Computed values

La₅Ag (space group P4/mmm), substitutional Cd on the Ag site, 1 in 4 | r2SCAN | D(E) averaged from about 0.4 eV below to about 0.4 eV above E_F 1.376 states/eV per atom
ScRh₂NiB (space group P4/mmm), substitutional Co on the Rh site, 1 in 12 | PBEsol | D(E) averaged from about 0.4 eV below to about 0.4 eV above E_F 0.196 states/eV per atom
Ta₃W₂Fe (space group P4/mmm), substitutional Al on the Fe site, 1 in 4 | N12 | D(E) averaged from about 0.4 eV below to about 0.4 eV above E_F 0.710 states/eV per atom | spin polarization near the Fermi level 13.27 % | total magnetization of the cell 1.873 μ_B | maximum local spin moment 1.067 μ_B
TaNbN (space group Cm), substitutional S on the N site (site 2 of 2), 16.7% S | PBEsol | D(E) averaged from about 0.4 eV below to about 0.4 eV above E_F 0.490 states/eV per atom
Ni₁₂AlAgCu₂ (space group P1̄) | N12 | D(E) averaged from about 0.4 eV below to about 0.4 eV above E_F 1.327 states/eV per atom | spin polarization near the Fermi level -33.60 % | maximum local spin moment 0.397 μ_B
MgScZn₃ (space group P2₁/m), neutral missing Zn atom (9-fold site), 40-atom cell | optPBE-vdW | D(E) averaged from about 0.4 eV below to about 0.4 eV above E_F 0.556 states/eV per atom
MgTaPd₆ (space group P4/mmm), neutral missing Ta atom, 32-atom cell | r²SCAN+SOC | D(E) averaged from about 0.4 eV below to about 0.4 eV above E_F 0.738 states/eV per atom
W2RhCo (space group I4/mmm), Ni substituting for Rh, 1 in 8 | AM05 | D(E) averaged from about 0.4 eV below to about 0.4 eV above E_F 0.663 states/eV per atom